Computed values

We ran r2SCAN on the (1 0 1) surface of K2NiF4-type Sr$_{2}$FeO$_{4}$ (top layer half a plane of FeO, then O) and found that its displacement of surface iron atoms away from the middle of the slab is -0.09 angstrom and its displacement of surface oxygen atoms away from the middle of the slab is 0.20 angstrom.
When the (1 1 $\bar{1}$) surface of Sr$_{2}$Pd$_{2}$In (space group No. 15) (top layer In, then Sr) is calculated with r2SCAN, the displacement of surface indium atoms away from the middle of the slab is -0.12 angstrom.
When the (100) surface of La2AlSb4 (space group P-4m2) (ending in half a plane of LaSb2 over LaAlSb2) is calculated with r²SCAN+rVV10, the displacement of surface lanthanum atoms away from the middle of the slab is -0.28 angstrom and the displacement of surface antimony atoms away from the middle of the slab is -0.07 angstrom.
When the (0001) surface of BaAu$_{2}$ (space group No. 191) (top layer half a plane of Ba, then 2 Au) is calculated with r2SCAN, the displacement of surface barium atoms away from the middle of the slab is -0.36 angstrom.
We ran r2SCAN on the (10$\bar{1}$4) surface of calcite (calcium carbonate) (top layer O, then CaCO) and found that its displacement of surface oxygen atoms away from the middle of the slab is -0.08 angstrom.
When the (10$\bar{1}$0) surface of SrNi$_{2}$Ge (space group No. 194) (top layer half a plane of Ge, then SrNi$_{2}$) is calculated with r2SCAN, the displacement of surface germanium atoms away from the middle of the slab is -0.26 angstrom.
We ran r²SCAN+rVV10 on the (1 0 0) surface of CsCl-type thorium monotelluride (top layer half a plane of Te, then Th) and found that its displacement of surface tellurium atoms away from the middle of the slab is -0.08 angstrom.
We ran r2SCAN on the (1 0 0) surface of ε-AuSn$_{2}$ (top layer Au, then Sn) and found that its displacement of surface gold atoms away from the middle of the slab is -1.46 angstrom.
We ran r²SCAN+U+rVV10 on the (21-30) surface of RbNiBr3 (space group P63/mmc) (ending in half a plane of Ni over 2 Br) and found that its displacement of surface nickel atoms away from the middle of the slab is -0.52 angstrom.
We ran r2SCAN on the (0 0 1) surface of RuSb (space group No. 62) (top layer Sb, then Ru) and found that its displacement of surface antimony atoms away from the middle of the slab is -0.10 angstrom.
We ran r2SCAN on the (110) surface of SrCu2O3 (space group Cmmm) (ending in half a plane of O over Cu, O and Sr) and found that its displacement of surface oxygen atoms away from the middle of the slab is -0.09 angstrom.
We ran r2SCAN on the (001) surface of orthorhombic MnNiGe (space group Pnma) (ending in Mn over Ge) and found that its displacement of surface manganese atoms away from the middle of the slab is -0.16 angstrom.
When the (0 1 0) surface of Sr$_{2}$AgIrO$_{6}$ (space group No. 2) (top layer O, then O and O) is calculated with r2SCAN, the displacement of surface oxygen atoms away from the middle of the slab is -0.39 angstrom.
We ran r²SCAN+rVV10 on the (1 0 0) surface of In$_{2}$SiS$_{3}$ (space group No. 2) (top layer In, then S) and found that its displacement of surface indium atoms away from the middle of the slab is -0.58 angstrom.
When the (1 0 1) surface of ScRh$_{2}$Ge (space group No. 139) (top layer half a plane of Sc, then Rh) is calculated with r2SCAN, the displacement of surface scandium atoms away from the middle of the slab is -0.15 angstrom.
We ran r2SCAN on the (10$\bar{1}$0) surface of 4H-zinc(II) sulfide (space group No. 186) (top layer half a plane of Zn$_{2}$S$_{2}$, then ZnS) and found that its displacement of surface zinc atoms away from the middle of the slab is -0.51 angstrom and its displacement of surface sulfur atoms away from the middle of the slab is 0.16 angstrom.
We ran r2SCAN on the (0 0 1) surface of VPt (space group No. 123) (top layer half a plane of Pt, then V) and found that its displacement of surface platinum atoms away from the middle of the slab is -0.21 angstrom.
We ran r2SCAN on the (100) surface of fluorite-type PtSn2 (space group Fm-3m) (ending in half a plane of Pt over 2 Sn) and found that its displacement of surface platinum atoms away from the middle of the slab is -0.75 angstrom.
We ran r2SCAN on the (10$\bar{1}$1) surface of YIr$_{3}$B$_{2}$ (space group No. 191) (top layer half a plane of Ir, then B) and found that its displacement of surface iridium atoms away from the middle of the slab is -0.44 angstrom.
When the (14$\bar{5}$0) surface of Ti$_{3}$Ni$_{4}$ (space group No. 148) (top layer TiNi, then TiNi$_{2}$) is calculated with r2SCAN, the displacement of surface titanium atoms away from the middle of the slab is -0.02 angstrom and the displacement of surface nickel atoms away from the middle of the slab is -0.33 angstrom.
We ran r2SCAN on the (11$\bar{2}$1) surface of YRh$_{3}$B$_{2}$ (space group No. 191) (top layer half a plane of Rh, then YRh$_{2}$B$_{2}$) and found that its displacement of surface rhodium atoms away from the middle of the slab is -0.34 angstrom.
When the (1 0 0) surface of NbNiGe (space group No. 62) (top layer Nb, then Ni) is calculated with r2SCAN, the displacement of surface niobium atoms away from the middle of the slab is -0.41 angstrom.
We ran r²SCAN+U on the (1 1 0) surface of SrGaMoO$_{5}$ (space group No. 15) (top layer O, then Sr) and found that its displacement of surface oxygen atoms away from the middle of the slab is -0.17 angstrom.
When the (1 0 0) surface of Gd$_{3}$Co$_{2}$Ge$_{4}$ (space group No. 12) (top layer half a plane of Gd, then Ge) is calculated with r2SCAN, the displacement of surface gadolinium atoms away from the middle of the slab is -0.29 angstrom.